First-principles data

Calculations on MnZrTe3 (manganese zirconium telluride) [P21/m] with r2SCAN+rVV10 yield a hole mass (at 13° from [10−1]) of 0.73 m_e, a hole mass (along b) of 0.80 m_e and a hole mass (at 13° from [101]) of 1.9 m_e.
Calculations on BiIn2Se4 (bismuth indium selenide) [I4/m] with r2SCAN+rVV10 yield a hole mass (in the ab plane) of 2.2 m_e and a hole mass (along c) of 2.1 m_e.
With r2SCAN, we obtain for In5S5Cl [P21/m] a hole mass (along b) of 0.70 m_e, a hole mass (along a) of 1.9 m_e and a hole mass (normal to the ab plane) of 2.6 m_e.
With r2SCAN, we obtain for BaGeWO6 [P-31c] a hole mass (in the ab plane) of 2.6 m_e and a hole mass (along c) of 1.6 m_e.
With r2SCAN+rVV10, we obtain for NaMgInCl6 [P-31c] a hole mass (in the ab plane) of 18 m_e and a hole mass (along c) of 2.4 m_e.
With r2SCAN+rVV10, we obtain for C13H8Cl4N2 [P-1] a hole mass (at 11° from c) of 1.7 m_e, a hole mass (at 13° from [1−10]) of 7.0 m_e and a hole mass (at 21° from [110]) of 44 m_e.
Calculations on RbScPuCl6 (rubidium scandium plutonium chloride) [P-31c] with r2SCAN+rVV10 yield a hole mass (in the ab plane) of 22 m_e.
With r2SCAN, we obtain for BaAu2O4 (barium gold oxide) [I41/a] a hole mass (in the ab plane) of 4.9 m_e and a hole mass (along c) of 4.5 m_e.
With r2SCAN, we obtain for Sr2ZnO2Cl2 [I4/mmm] a hole mass (in the ab plane) of 0.49 m_e.
Calculations on Fe2OF2 [C2/c] with r2SCAN+U yield a hole mass (along a) of 14 m_e and a hole mass (along b) of 22 m_e.
With r2SCAN, we obtain for Mg2Nb2O7 (magnesium niobium oxide) [C2/m] a hole mass (along b) of 1.0 m_e, a hole mass (at 3° from c) of 1.8 m_e and a hole mass (at 3° from the normal to the bc plane) of 5.4 m_e.
With r2SCAN+rVV10, we obtain for C4H3CuI2N2 [P21/c] a hole mass (normal to the bc plane) of 2.7 m_e, a hole mass (along b) of 5.2 m_e and a hole mass (along c) of 15 m_e.
Calculations on Tl4Dy3BiS8 (thallium dysprosium bismuth sulfide) [R-3m] with r2SCAN+rVV10 yield a hole mass (in the ab plane) of 0.59 m_e and a hole mass (along c) of 0.23 m_e.
Calculations on NaTlIn2Br8 (sodium thallium indium bromide) [R32] with r2SCAN+rVV10 yield a hole mass (in the ab plane) of 2.4 m_e and a hole mass (along c) of 2.7 m_e.
Calculations on CsKGeS3 [C2/m] with r2SCAN+rVV10 yield a hole mass (along b) of 2.7 m_e, a hole mass (at 14° from the normal to the ab plane) of 4.0 m_e and a hole mass (at 14° from a) of 7.9 m_e.
With r2SCAN+rVV10, we obtain for Rb3PaSn2S6 [C2/m] a hole mass (along a) of 0.58 m_e and a hole mass (along b) of 0.63 m_e.